Computed values

Compound; Symmetry; Case; Functional; Remark; Result
L12 scandium trialuminide; -; Sc-site Hf; PBEsol; not checked against measurements; isotropic principal value of the elastic dipole (positive if it expands the crystal) -0.9 eV
hafnium zirconate; #7; interstitial O, polar orthorhombic phase, Hf and Zr in alternate (001) planes, charge -1, spin 1/2, about C1 symmetry, nucleus: Zr with 8 O at 2.07 to 2.51 Å, 2.11 Å from the atom with the most spin; HSE06; this charge is never the stable one; "quadrupole coupling eQVzz/h of ⁹¹Zr -41.8 MHz; field-gradient asymmetry η 0.72; net spin on the atom (in its Voronoi cell) -0.015 electrons; net s spin on the atom (in its PAW sphere) -0.003 electrons; net p spin on the atom (in its PAW sphere) -0.001 electrons; net d spin on the atom (in its PAW sphere) -0.011 electrons"
Cu diffusion along the Σ7 (321)[-111] symmetric tilt grain boundary in fcc Al; -; -; PBEsol; the same calculation in r2SCAN missed its lab check; "migration barrier of the pair of substitutional Cu and a vacancy on Al sites (along [-111]) 0.89 eV; migration barrier of the pair of substitutional Cu and a vacancy on Al sites (along [1-45]) 0.91 eV; migration barrier of the Cu interstitial or interstitialcy (along [-111]) 0.87 eV; migration barrier of the Cu interstitial or interstitialcy (along [1-45]) 0.87 eV"
Rh single atom on defective free-standing 1H-TaS₂ monolayer with one missing Ta atom; -; at its deepest site; rev-vdW-DF2; -; "distance from the sheet's mid-plane 0.00 Å; Bader charge of Rh 0.33 e; Hirshfeld moment of Rh 0.00 μB; net spin moment 0 μB; shortest Rh-S distance 2.43 Å; shortest Rh-Ta distance 3.31 Å"
scandium monosilicide; #63; Cl in an interstitial position; r2SCAN; -; "relaxation volume (192-site supercell) 21.7 Å³; distance from the defect atom to the nearest Sc atom 2.38 Å; Bader charge of the Cl defect atom -1.03 e"
Si(100)-(2×1), with one H on each dimer atom; -; reaction MoO2Br2 → MoO2Br* + Br* (opening one of the surface's Si-Si bonds), 1.18 nm² cell, gas at 10 Pa; transition-state theory on r2SCAN+rVV10; "this method missed its lab check on sticking probabilities; a lower path may exist; the product can fall back, so it assumes a further step that takes 1 s; with estimated vibrations"; "log10 of the net rate per site in s⁻¹, ignoring competing reactions (150 °C) -18.2; log10 of the net rate per site in s⁻¹, ignoring competing reactions (250 °C) -16.5; log10 of the net rate per site in s⁻¹, ignoring competing reactions (350 °C) -16.0; log10 of the net rate per site in s⁻¹, ignoring competing reactions (450 °C) -15.7"
anatase TiO2 with 1 Y for Ti and 1 interstitial Li in 8 formula units; -; lowest arrangement found, stress-free, space group Cm, the ideal anatase cell's axes a ≤ b, single domain at 0 K and fixed strain; LDA; "the same calculation in r2SCAN+rVV10 missed its lab check; functionals give different space groups; the cell is polar, so this may be a frozen ferroelectric's response"; "permittivity between fields of ±1 MV/cm (along b) 89.2; polarization induced by 1 MV/cm (along b) 7.81 μC/cm²; energy density stored at 1 MV/cm (along b) 3.15 J/cm³"
wurtzite ZnO; P63mc; Li on Zn's site next to S on O's site, charge -1, atom: Zn with 3 O at 1.97 to 1.98 Å and 1 S at 2.23 Å, 2.2 Å from the defect; PBEsol ΔSCF on r2SCAN geometries; such values missed their lab check, which had only other elements; core-level Zn 2p binding-energy shift (relative to the perfect crystal) -0.32 eV
atomic O on the Al-terminated RuAl(100) surface; -; 1.4 O atoms/nm², most stable site; rev-vdW-DF2; this method missed its lab check on pure metals; adsorption energy (O taken from gaseous H2O minus H2, negative if exothermic) -1.24 eV
EI fragmentation PtBr₂(CO) + e⁻ → [CO]⁺ + PtBr₂ + 2e⁻ (gas phase); -; -; r2SCAN-D4//ωB97X-D3(BJ); not checked against measurements; thermochemical threshold energy at 0 K 15.64 eV
the gas-phase ion-pair formation e⁻ + CF3CH2OCF2CHF2 → CF3CH2OCF2⁺ + CHF2⁻ + e⁻; -; parent molecule: 1,1,2,2-tetrafluoroethyl 2,2,2-trifluoroethyl ether; ωB97M-V//ωB97X-D3(BJ); not checked against measurements; thermochemical threshold energy at 0 K 10.81 eV
reduced-density amorphous InGaZnO₄ (ρ = 5.24 g cm⁻³); -; "Ga atom (bonded to 4 O; 3.85 Å from the defect) at an O vacancy (charge +2; the missing O was bonded to 2 Ga and 1 Zn; nearest metals Zn at 2.3 Å, Ga at 2.5 Å, Ga at 2.7 Å, In at 3.3 Å and Ga at 3.8 Å)"; r2SCAN; "such values missed their lab check; a learned potential made the glass; includes a lasting rearrangement of the glass; the sign means little, as η is near 1"; "quadrupole coupling C_Q of ⁷¹Ga -12.7 MHz; field-gradient asymmetry η 0.99"